DFT results

crystal	symmetry	system	functional	result
UPS	P4/nmm	-	GGA-PBEsol	electronic density of states near the Fermi level (within about 0.2 eV) 1.614 states/eV per atom; spin polarisation near the Fermi level 70.80 %; modulus of rigidity (Hill average) 68.96 GPa; Young's modulus (Voigt–Reuss–Hill average) 172.7 GPa; stiffness matrix element C11 201.8 GPa; stiffness matrix element C12 123.4 GPa
Co3Ni	#187	ε_biax = -0.5% in the (0001) plane	LDA	electronic density of states near the Fermi level (within about 0.2 eV) 1.016 states/eV per atom; Fermi velocity averaged over the Fermi surface 2.904 10⁵ m/s; spin polarisation near the Fermi level -57.40 %; largest local spin magnetic moment μ_spin 1.507 μB; elastic strain energy 0.873 meV/atom; ⟨σ∥⟩ (tension positive) -2.699 GPa